| formula | functional | remark | ΔH‡_298K for a single step [kJ/mol] |
|---|---|---|---|
| gas-phase reaction W(OiPr)5 → WH(OiPr)4 + Me2CO | ωB97M(2)//PBE0-D3(BJ) | not checked against measurements; the saddle lies below the separated products | 156.8 |